CdAgLaSb2 [P3m1, #156] | r²SCAN+rVV10 | volumetric mass density 7.08 g/cm3 | formation energy with respect to competing phases 49 meV per atom | cohesion energy 3.51 eV per atom
IrAsTe [Pca2_1, #29] | r²SCAN+rVV10 | volumetric mass density 11.07 g/cm3 | cohesion energy 4.90 eV per atom; vs experiment: IrAsTe (pyrite type, Pa-3): density 11.19 g/cm³ (298 K, X-ray density)
HfMnO3 [R3c, #161] | DFT (r2SCAN) | volumetric mass density 7.82 g/cm3 | formation energy with respect to competing phases 29 meV per atom | cohesion energy 6.64 eV per atom
SnMgNa2Ge4 [I-42d, #122] | DFT (r2SCAN) | volumetric mass density 4.20 g/cm3 | formation energy with respect to competing phases 38 meV per atom | cohesion energy 2.98 eV per atom
AuTbGe [P6_3mc, #186] | DFT (r2SCAN) | volumetric mass density 11.32 g/cm3 | formation energy with respect to competing phases -100 meV per atom | D(EF) 0.13 per eV per atom
PbHSI [C2/m, #12] | optB86b-vdW | volumetric mass density 5.92 g/cm3 | formation energy with respect to competing phases 11 meV per atom
CsNF6 [R-3m] | DFT (r2SCAN) | volumetric mass density 3.38 g/cm3 | cohesion energy 2.16 eV per atom
AgLiO2 [Imm2, #44] | DFT (r2SCAN) | volumetric mass density 4.94 g/cm3 | cohesion energy 3.36 eV per atom
ZrBr [P-6m2, #187] | DFT (PBE) | volumetric mass density 5.04 g/cm3 | formation energy with respect to competing phases 333 meV per atom | cohesion energy 4.47 eV per atom | D(EF) 0.55 per eV per atom
Rb2PdBi2 [Cmcm] | r²SCAN+rVV10 | volumetric mass density 6.37 g/cm3 | formation energy with respect to competing phases -38 meV per atom | cohesion energy 2.70 eV per atom
Sn2GaKSe6 [P1, #1] | r²SCAN+rVV10 | volumetric mass density 4.58 g/cm3 | formation energy with respect to competing phases 23 meV per atom | cohesion energy 3.41 eV per atom
Ge2As2Te5 [P-3m1, #164] | r²SCAN+D4 | volumetric mass density 6.24 g/cm3 | formation energy with respect to competing phases 43 meV per atom; vs experiment: density 6.3 g/cm³ (trigonal, X-ray density)
GaPtTi [P6_3/mmc, #194], no spin | DFT (r2SCAN) | volumetric mass density 11.23 g/cm3 | cohesion energy 5.28 eV per atom | D(EF) 0.567 per eV per atom
Be2Ni4CrV [P4/mmm, #123] | DFT (r2SCAN) | volumetric mass density 7.30 g/cm3 | formation energy with respect to competing phases 37 meV per atom | cohesion energy 4.57 eV per atom | D(EF) 0.50 per eV per atom
IrMg2 [I4/mmm, #139] | DFT (PBE) | volumetric mass density 7.87 g/cm3 | formation energy with respect to competing phases 26 meV per atom | cohesion energy 3.75 eV per atom | D(EF) 0.31 per eV per atom
Mg3In [P63/mmc] | DFT (r2SCAN) | volumetric mass density 3.51 g/cm3 | formation energy with respect to competing phases -6 meV per atom | cohesion energy 1.99 eV per atom | D(EF) 0.43 per eV per atom